Calculations on the (130) surface of Sc4O5 [I4/m] with DFT-r2SCAN yield an E_surf of 1.12 J m-2.

With r2SCAN+D4, we obtain for Bi2Pt3Te4 [P-3m1] an exfoliation energy of 28.6 meV Å⁻² and an exfoliation energy without dispersion correction of 9.6 meV Å⁻².

With DFT-r2SCAN, we obtain for Y2Al25N27 [F222] a theoretical density of 3.47 g/cm³, an energy relative to the most stable decomposition products of 105 meV per atom and a cohesive energy (E_coh) of 5.76 eV per atom.

With PET-MAD, we obtain for the (0001) facet of Co18Au20Ge3 [P-3] an adsorption energy of intact CH4 from a machine-learned potential, with geometries optimized by the same potential of -0.12 eV.